compound & symmetry & system & method & remark & result \\
\hline
tantalum iridium silicide TaIrSi2 & Pmn21, No. 31 & (100)-oriented surface, slab thickness = 10.3 Å & PBE & - & mean distance to the nearest neighbour 2.479 Å; distance between the film's outermost nuclei 8.411 Å; shortest distance between two atoms 2.416 Å \\
PtAl & P4/mmm & (110) surface, 13.5 Å film & PBEsol & - & mean distance to the nearest neighbour 2.608 Å; distance between the film's outermost nuclei 11.29 Å; shortest distance between two atoms 2.535 Å \\
Cr-Fe compound CrFe2 & P-3m1, No. 164 & (10-10)-oriented surface, slab thickness = 13.7 Å & PBEsol & - & mean distance to the nearest neighbour 2.367 Å; distance between the film's outermost nuclei 12.38 Å; shortest distance between two atoms 2.310 Å \\
tantalum niobium carbide TaNbC2 & R-3m, No. 166 & (010)-oriented surface, slab thickness = 9.4 Å & PBEsol & - & mean distance to the nearest neighbour 2.155 Å; distance between the film's outermost nuclei 7.875 Å; shortest distance between two atoms 2.073 Å \\
chromium molybdenum nitride CrMoN2 & P63/mmc, No. 194 & (10-10)-oriented surface, slab thickness = 12.0 Å & PBE & doubtful & mean distance to the nearest neighbour 2.041 Å; distance between the film's outermost nuclei 11.04 Å; shortest distance between two atoms 1.950 Å \\
cadmium selenide (CdSe) & Fm-3m, No. 225 & (001)-oriented surface, slab thickness = 8.6 Å & PBE & - & mean distance to the nearest neighbour 2.824 Å; distance between the film's outermost nuclei 5.820 Å; shortest distance between two atoms 2.775 Å \\
In3As2Sb & I-4m2, No. 119 & (100)-oriented surface, slab thickness = 8.9 Å & PBEsol & - & mean distance to the nearest neighbour 2.655 Å; distance between the film's outermost nuclei 7.292 Å; shortest distance between two atoms 2.600 Å \\
lutetium scandium phosphide LuScP2 & P4/mmm, No. 123 & (110)-oriented surface, slab thickness = 10.9 Å & PBE & - & mean distance to the nearest neighbour 2.664 Å; distance between the film's outermost nuclei 8.411 Å; shortest distance between two atoms 2.582 Å \\
Nb2Mo3 & C2/m & (100) surface, 6.5 Å film & PBE & - & mean distance to the nearest neighbour 2.632 Å; distance between the film's outermost nuclei 4.875 Å; shortest distance between two atoms 2.591 Å \\
rock-salt lutetium monosulfide & - & (110)-oriented surface, slab thickness = 5.6 Å & PBEsol & - & mean distance to the nearest neighbour 2.606 Å; distance between the film's outermost nuclei 3.865 Å; shortest distance between two atoms 2.554 Å \\
W-Mo compound WMo2 & Cmcm, No. 63 & (001)-oriented surface, slab thickness = 4.4 Å & PBEsol & - & mean distance to the nearest neighbour 2.552 Å; distance between the film's outermost nuclei 2.104 Å; shortest distance between two atoms 2.542 Å \\
BCT-zinc oxide & - & (100)-oriented surface, slab thickness = 8.4 Å & PBE & - & mean distance to the nearest neighbour 1.918 Å; distance between the film's outermost nuclei 6.180 Å; shortest distance between two atoms 1.871 Å \\
indium bismuthide (InBi) & P4/nmm, No. 129 & (100)-oriented surface, slab thickness = 7.5 Å & PBE & - & mean distance to the nearest neighbour 3.253 Å; distance between the film's outermost nuclei 4.948 Å; shortest distance between two atoms 3.190 Å \\
manganese monogermanide (MnGe) & P213, No. 198 & (001)-oriented surface, slab thickness = 7.0 Å & PBEsol & - & mean distance to the nearest neighbour 2.412 Å; distance between the film's outermost nuclei 5.634 Å; shortest distance between two atoms 2.377 Å \\
sodium bismuth sulfide (NaBiS2) & Fdd2, No. 43 & (010)-oriented surface, slab thickness = 8.7 Å & PBEsol & - & mean distance to the nearest neighbour 2.670 Å; distance between the film's outermost nuclei 5.956 Å; shortest distance between two atoms 2.524 Å \\
tetragonal WO3 & P4/ncc & (100) surface, 10.5 Å film & PBEsol & - & mean distance to the nearest neighbour 1.782 Å; distance between the film's outermost nuclei 10.50 Å; shortest distance between two atoms 1.699 Å \\
rutile GeO2 & P42/mnm & (100) surface, 6.6 Å film & PBEsol & - & mean distance to the nearest neighbour 1.857 Å; distance between the film's outermost nuclei 6.384 Å; shortest distance between two atoms 1.833 Å \\
wurtzite zinc selenide & P63mc, No. 186 & (10-10)-oriented surface, slab thickness = 3.4 Å & PBEsol & - & mean distance to the nearest neighbour 2.367 Å; distance between the film's outermost nuclei 1.685 Å; shortest distance between two atoms 2.367 Å \\
MoGeSi & Cmcm, No. 63 & (001)-oriented surface, slab thickness = 9.3 Å & PBE & - & mean distance to the nearest neighbour 2.567 Å; distance between the film's outermost nuclei 7.352 Å; shortest distance between two atoms 2.550 Å \\
Ni-Cu compound NiCu4 & R-3m, No. 166 & (10-11)-oriented surface, slab thickness = 6.5 Å & PBEsol & - & mean distance to the nearest neighbour 2.433 Å; distance between the film's outermost nuclei 5.732 Å; shortest distance between two atoms 2.397 Å \\
cupric oxide (CuO) & P42/mmc, No. 131 & (101)-oriented surface, slab thickness = 7.6 Å & PBEsol & - & mean distance to the nearest neighbour 1.855 Å; distance between the film's outermost nuclei 6.056 Å; shortest distance between two atoms 1.819 Å \\
Nb2VSi6 & C222 & (001) surface, 13.0 Å film & PBEsol & - & mean distance to the nearest neighbour 2.519 Å; distance between the film's outermost nuclei 10.78 Å; shortest distance between two atoms 2.491 Å \\
hafnium zirconium sulfide HfZrS4 & C2/m, No. 12 & freestanding sheet, 2-layer & PBE+D3(BJ) & - & mean distance to the nearest neighbour 2.541 Å; height between the outermost atoms 8.688 Å; mean spacing of the layers 5.767 Å \\
lithium orthoantimonate (Li3SbO4) & I4/mmm, No. 139 & (100)-oriented surface, slab thickness = 6.2 Å & PBEsol & - & mean distance to the nearest neighbour 1.983 Å; distance between the film's outermost nuclei 4.669 Å; shortest distance between two atoms 1.879 Å \\